{"formula": "low-density a-InGaZnO₄ model with ρ = 5.53 g·cm⁻³", "case": "O atom (neighbours In at 2.09 Å (which has 5 O), In at 2.20 Å (5 O), In at 2.23 Å (6 O), In at 2.30 Å (6 O); 2.4 Å from the defect) at an O vacancy (charge +1; the missing O was bonded to 2 In and 2 Ga; nearest metals Ga at 1.9 Å, In at 2.1 Å, Ga at 2.5 Å, In at 2.6 Å and Ga at 3.4 Å)", "xc": "HSE06 on r2SCAN geometries", "remark": "a learned potential made the glass; this form is never the stable one in HSE06", "spin-up minus spin-down s-electron count in the atomic PAW sphere [electrons]": 0.007, "p-projected spin density integrated over the atomic PAW sphere [electrons]": 0.040}